Computed values

We ran GGA-PBEsol on ordered Rb0.5K0.5ZnSb (P-3m1, No. 164) (remark: doubtful) and found that its εs is 18.6.